When aqueous [Ni(NH3)6]³⁺ + e⁻ → [Ni(NH3)6]²⁺ is calculated with LC-ωPBE-D3(BJ)/SMD//B3LYP-D4 with no outer waters and a literature proton hydration energy (remark: the same calculation in ωB97M-V/SMD missed its lab check; the method's mean absolute error on like measurements is 0.44 V), the E° vs SHE is 1.51 V. When surface Co(CO)4 splitting into Co(CO)3 and CO, all adsorbed, on Co/Si-terminated CoSi(100) precovered with 6.8 Cl per nm² (lateral cell area: 1.17 nm²) is calculated with RPBE//rev-vdW-DF2 (remark: the surface itself rearranges; the layer rearranges into a higher form than its reference, and a lower one may exist; the clean surface's value is doubtful), the ΔEa,app (covered − clean), with gas-phase reference states is 2.28 eV. We ran HSE06 on a N_O-Mg_Hf pair in HfO2 (#29) (charge +2, spin 1/2, on the O site with 3 Hf at a mean 2.10 Å, about C1 symmetry, nucleus: Hf with 6 O at 2.05 to 2.22 Å and 1 N at 2.31 Å, 2.31 Å from the atom with the most spin) (remark: the electron may be partly the host's own; the isotropic part lacks core polarization) and found that its smallest-magnitude principal value of the ¹⁷⁷Hf hyperfine tensor is -5.18 MHz, its ¹⁷⁷Hf A-tensor eigenvalue of intermediate magnitude is -8.00 MHz and its ¹⁷⁷Hf HFC principal value Aii (greatest in magnitude) is -8.96 MHz. When the gas-phase reaction LaCp2Br → LaCp2 + Br is calculated with a collision-limit estimate on ωB97M(2)//PBE0-D3(BJ) (remark: not checked against measurements), the log10 of an upper bound on the high-pressure rate constant in s⁻¹ at 200 °C is -34.6, the log10 of an upper bound on the high-pressure rate constant in s⁻¹ at 300 °C is -25.6 and the log10 of an upper bound on the high-pressure rate constant in s⁻¹ at 400 °C is -19.3. We ran HSE06 + one-dimensional multiphonon theory on O on Sb's site in zinc-blende GaSb (F-43m) (net spin 0 μB at charge +1 and 1 μB at charge 0) (remark: one charge is never the lowest (negative U); one vibration describes it poorly; from an extrapolated curve; such values missed their lab check badly, and real capture can be far faster) and found that its σp(T = 300 K) for direct multiphonon capture of a hole at a defect of charge 0 is 2.9e-15 cm², its σp(T = 150 K) for direct multiphonon capture of a hole at a defect of charge 0 is 3.1e-15 cm², its σp(T = 450 K) for direct multiphonon capture of a hole at a defect of charge 0 is 2.4e-15 cm², its hole capture coefficient Cp at 300 K by direct multiphonon capture, initial charge state 0 is 5.1e-08 cm³/s and its local Arrhenius activation energy of the cross-section for capturing a hole at charge 0, near 300 K is -0.01 eV. When the gas-phase ligand-exchange reaction InHCl2 + AlH3 → InH2Cl + AlH2Cl is calculated with CCSD(T)//ωB97X-D3(BJ) (remark: not checked against measurements), the reaction enthalpy ΔHr (298 K) is -54.2 kJ mol⁻¹. When a Cl atom (in AlCl2; bonded to Al, and to Pt of the surface) of the adsorbed product of the step AlCl3 → AlCl2* + Cl* on clean Pt(111) surface (adsorption density 0.94 nm⁻²) is calculated with r2SCAN on r2SCAN+rVV10 geometries (remark: the program warned about the relaxation's electronic state; the product may have lower forms), the Cl Bader charge (ground state) is -0.64 e, the Cl Bader charge (core-hole state, incl. hole charge) is -0.06 e and the increase in the adsorbate's Bader electron population with the core hole (an overestimate of the charge transfer) is 0.53. When the reaction Si-H* + W(NtBu)2(NMe2)2 → Si-NMe2* + WH(NtBu)2(NMe2) (ligand's swap with surface hydrogen) on 2×1-reconstructed Si(100) surface with each dimer atom capped by a single hydrogen atom (lateral cell size 1.18 nm²) is calculated with r2SCAN+rVV10, the d(Si–N) of the new bond in the product is 1.73 Å.